First-principles data

Compound, Space group, Case, Functional, Remark, Result
zircon (ZrSiO4), -, substitutional Pb on the Zr site (PbZr), HSE06, a further charge may be stable, minimum stable charge q_min -2 e
gas-phase dissociative electron attachment e⁻ + As(NH2)(OtBu)2 → As(OtBu)2 + NH2⁻, -, -, PBE0-D3(BJ)//ωB97X-D3(BJ), not checked against measurements, 0 K thermochemical threshold energy 2.45 eV
insertion channel of the gas-phase SiHCl + RhCl(CO)2 reaction leading to Rh(SiHCl2)(CO)2, -, -, ωB97X-D3(BJ), an atom bridges the metal and another atom in the product, distance in the product between the formerly bonded Rh and Cl atoms 3.79 Å; Rh–Cl Mayer bond order in the product (broken bond) 0.03; Rh–Si internuclear separation for the product's new bond 2.26 Å; MBO of the newly formed Rh–Si bond in the product 0.86; Si–Cl internuclear separation for the product's new bond 2.04 Å; MBO of the newly formed Si–Cl bond in the product 1.17
OH-terminated m-ZrO2(-111) (4.5 bridging OH nm⁻²), -, "N atom (in C10H31N5Ta; bonded to 2 C and Ta; one of 4 alike) of reacted Ta(NMe2)5 (turned into C10H31N5Ta (with H from the slab, on O)), adsorbate coverage of 0.75 per nm²", r2SCAN on r2SCAN+rVV10 geometries, other products may be lower, "ground-state QTAIM charge of N -1.25 e; Bader charge on core-ionised N, counting the hole's positive charge -1.20 e; screening electrons gained by the adsorbate with the core hole (Bader count, which overstates charge transfer) 0.10; max–min spread in initial-state N 1s chemical shifts among like atoms 0.24 eV"
decomposition of adsorbed Al(CH3)3 to adsorbed Al(CH3)2 and adsorbed CH3 on Ru(0001) with 11.8 preadsorbed F atoms per nm², -, surface cell area 1.02 nm², r2SCAN+rVV10//rev-vdW-DF2, "the same calculation in rev-vdW-DF2 missed its lab check on clean surfaces' barriers; it may split as it lands; no saddle, as the path falls straight to the products", E_max(proposed path) − E(adsorbed reactant) 0.21 eV
the reaction Hf(NH3)I4* → Hf(NH3)I3* + I* on Hf/N-terminated HfN(100), -, -, harmonic transition-state theory on optB88-vdW//rev-vdW-DF2, the same calculation in rev-vdW-DF2 missed its lab check on barriers, "log10 of the rate constant of the forward reaction in s⁻¹ at 200 °C 7.8; log10 of the rate constant of the forward reaction in s⁻¹ at 300 °C 8.6; log10 of the rate constant of the forward reaction in s⁻¹ at 400 °C 9.2; common logarithm of the rate constant of the back reaction in s⁻¹ per site, at 300 °C and unit coverages 11.2"
Zn2SnO4 (zinc orthostannate), P4_122, "substitutional Ir on the Sn site (IrSn), atoms exchanged with reservoirs of the pure elements", HSE06, a hybrid suits this metal reservoir poorly; not checked against measurements, ΔH_f (E_F = E_VBM + E_g/2) 3.02 eV; most stable charge state with the Fermi level at midgap 0.00 e; ΔE_f(q = +2) with the Fermi energy at the VBM 0.90 eV; ΔE_f(q = +1) with the Fermi energy at the VBM 1.49 eV; ΔE_f(q = 0) with the Fermi energy at the VBM 3.02 eV; ΔE_f(q = -1) with the Fermi energy at the VBM 5.88 eV
alpha-AlF3, R-3c, Ir on Al's site, HSE06, this charge state isn't settled, "nearest-neighbour Ir–F distance, charge state -1 2.01 Å; distance of the Ir atom from the lattice site, charge -1 0.00 Å; nearest-neighbour Ir–F distance, charge state -2 1.99 Å; distance of the Ir atom from the lattice site, charge -2 0.33 Å; nearest-neighbour Ir–F distance, charge state -4 1.99 Å; distance of the Ir atom from the lattice site, charge -4 0.40 Å"